r²SCAN gives InTi$_8$ (I4/mmm) a position of the reflectivity dip of 420 nm and a R$_{min}$ at the reflectivity dip of 50 %.

r²SCAN+rVV10 gives Ba$_2$Te$_3$ (I4$_1$/amd) a position of the reflectivity dip of 580 nm and a R$_{min}$ at the reflectivity dip of 8 %.

r²SCAN gives IrRhHfSc (F$\bar{4}$3m) a position of the reflectivity dip of 500 nm and a R$_{min}$ at the reflectivity dip of 32 %.

r²SCAN predicts that Zr2GaSb3 (P-4m2) has a position of the reflectivity dip of 690 nm and a R$_{min}$ at the reflectivity dip of 43 %.

r²SCAN gives Zn$_{16}$PdSc$_2$ (R3m) a position of the reflectivity dip of 520 nm and a R$_{min}$ at the reflectivity dip of 53 %.

r²SCAN gives Cu$_2$PdZr$_2$ (P4/mbm) a position of the reflectivity dip of 520 nm and a R$_{min}$ at the reflectivity dip of 41 %.

r²SCAN predicts that Sn$_4$NiMg (I4/mcm) has a position of the reflectivity dip of 700 nm and a R$_{min}$ at the reflectivity dip of 65 %.

r²SCAN gives Nb6ZnIn (Cmmm) a position of the reflectivity dip of 420 nm and a R$_{min}$ at the reflectivity dip of 54 %.

r²SCAN gives SnPdGe (F$\bar{4}$3m) a position of the reflectivity dip of 610 nm and a R$_{min}$ at the reflectivity dip of 61 %.

r²SCAN gives Ir$_9$TaSc$_2$ (P4/mmm) a position of the reflectivity dip of 520 nm and a R$_{min}$ at the reflectivity dip of 51 %.

r²SCAN gives Al$_4$Cu$_2$Ir (Cmmm) a position of the reflectivity dip of 670 nm and a R$_{min}$ at the reflectivity dip of 44 %.

r²SCAN gives Ag$_5$Sc$_4$La (P4/mmm) a position of the reflectivity dip of 540 nm and a R$_{min}$ at the reflectivity dip of 40 %.

r²SCAN predicts that PdCaSi (Imm2) has a position of the reflectivity dip of 420 nm and a R$_{min}$ at the reflectivity dip of 41 %.

r²SCAN predicts that NiAl2 (I4/mmm) has a position of the reflectivity dip of 480 nm and a R$_{min}$ at the reflectivity dip of 32 %.

r²SCAN gives Ga$_2$ZnAg$_4$Ca (R$\bar{3}$m) a position of the reflectivity dip of 440 nm and a R$_{min}$ at the reflectivity dip of 59 %.

r²SCAN gives CsCl-type HgLa a position of the reflectivity dip of 700 nm and a R$_{min}$ at the reflectivity dip of 59 %.

r²SCAN+rVV10 gives In$_3$BiTe$_4$ (Immm) a position of the reflectivity dip of 740 nm and a R$_{min}$ at the reflectivity dip of 48 %.

r²SCAN gives WTa$_2$Ti (Fm$\bar{3}$m) a position of the reflectivity dip of 530 nm and a R$_{min}$ at the reflectivity dip of 42 %.

r²SCAN gives Sc3Ru2Ge3 (Cmcm) a position of the reflectivity dip of 600 nm and a R$_{min}$ at the reflectivity dip of 42 %.

r²SCAN gives La$_2$Li$_2$Si$_3$ (Cmcm) a position of the reflectivity dip of 490 nm and a R$_{min}$ at the reflectivity dip of 45 %.

r²SCAN+rVV10 predicts that SnAuSe (Pnma) has a position of the reflectivity dip of 510 nm and a R$_{min}$ at the reflectivity dip of 47 %.

r²SCAN gives ZnRu$_2$Ge (Fm$\bar{3}$m) a position of the reflectivity dip of 630 nm and a R$_{min}$ at the reflectivity dip of 26 %.

r²SCAN gives IrNiSrP$_2$ (I$\bar{4}$m2) a position of the reflectivity dip of 480 nm and a R$_{min}$ at the reflectivity dip of 29 %.

r²SCAN gives PtPS (P2$_1$3) a position of the reflectivity dip of 630 nm and a R$_{min}$ at the reflectivity dip of 17 %.